According to LDA, TiTaWPt [F-43m] has a N(E) within ~0.2 eV of E$_F$ of 0.907 states/eV per atom and a mean carrier speed at the Fermi energy of 3.526 10⁵ m/s. At the HSE12s+SOC level, HfPdCuSi$_2$ [I-4m2] shows a N(E) within ~0.2 eV of E$_F$ of 0.202 states/eV per atom. According to HSE12s, Ca$_2$PtAu [Fm-3m] has a N(E) within ~0.2 eV of E$_F$ of 0.346 states/eV per atom and a mean carrier speed at the Fermi energy of 8.982 10⁵ m/s. At the PBEsol level, CuAl$_7$ [C2/m] shows a N(E) within ~0.2 eV of E$_F$ of 0.377 states/eV per atom. According to OFR2, Ag$_2$RuBr$_6$ [Fm-3m] (remark: not the ground state) has a N(E) within ~0.2 eV of E$_F$ of 0.425 states/eV per atom, a spin polarization near the Fermi level of -87.02 % and a maximum local spin moment of 1.289 μ_B. According to WC, dicopper antimonide (Cu$_2$Sb) [Fm-3m] (same cell size and shape as Rh$_2$Sb) has a N(E) within ~0.2 eV of E$_F$ of 0.364 states/eV per atom and a mean carrier speed at the Fermi energy of 9.274 10⁵ m/s. At the HISS level, YZrC$_2$ [P4/mmm] shows a N(E) within ~0.2 eV of E$_F$ of 0.395 states/eV per atom and a mean carrier speed at the Fermi energy of 7.025 10⁵ m/s. According to HSE12s, FeAu$_2$Sb [I4/mmm] (remark: not the ground state) has a N(E) within ~0.2 eV of E$_F$ of 0.275 states/eV per atom, a spin polarization near the Fermi level of -2.49 % and a maximum local spin moment of 3.728 μ_B.